Computed values

Formula	Functional	d(Al-Cl) to the leaving ligand in the reactant [angstrom]	Wiberg-Mayer bond order to the leaving group (total)	Relaxed bond force constant k_relaxed for the bond that dissociates [N/m]	QTAIM charge of the leaving ligand in the reactant [e]	Electronic dissociation energy to unrelaxed fragments [kJ mol⁻¹]
the gas-phase reaction AlCl2 → AlCl + Cl	PBE0-D3(BJ)	2.101	1.00	241	-0.81	310